InGaZnO4 (amorphous, low density, 5.53 g/cm³), Ga atom (bonded to 4 O; 2.60 Å from the defect) at interstitial H (charge -1; as H on metal; nearest metals Ga at 1.5 Å, Ga at 2.5 Å, Ga at 2.6 Å, Zn at 3.2 Å and Ga at 3.4 Å) / r²SCAN (remark: such values missed their lab check; a learned potential made the glass; usually not the lowest form at this charge; includes a lasting rearrangement of the glass) / ⁷¹Ga quadrupolar coupling constant C_Q -9.7 MHz / asymmetry parameter η of the electric field gradient tensor 0.41
a-Ga2O3, Ga atom (bonded to 5 O; 2.57 Å from the defect) at interstitial H (charge +1; as a hydroxyl; nearest metals Ga at 2.2 Å, Ga at 2.3 Å, Ga at 2.6 Å, Ga at 2.9 Å and Ga at 2.9 Å) / r²SCAN (remark: such values missed their lab check; a learned potential made the glass; includes a lasting rearrangement of the glass) / ⁷¹Ga quadrupolar coupling constant C_Q 14.3 MHz / asymmetry parameter η of the electric field gradient tensor 0.39